DFT results

r2SCAN ΔSCF on r2SCAN+rVV10 geometries gives a surface Hf atom (bonded to 6 O; 0.8 Å below the adsorbate-free surface's top heavy atom) beside intact adsorbed B2H6 on bare m-HfO2(001) surface (at a coverage of 0.95/nm²) (remark: its lab check passed, but had no case like this; the surface is metastable, as it has a lower form; at best metastable, as a reacted form is lower; a bond of the surface opens; less sure for a transition metal in a compound) a core-level Hf 4f7/2 binding-energy shift (relative to the substrate's own line) of -0.17 eV, an initial-state part of the Hf 4f7/2 shift (relative to the substrate's own line) of -0.31 eV and a final-state (screening) part of the Hf 4f7/2 shift (relative to the substrate's own line) of 0.14 eV.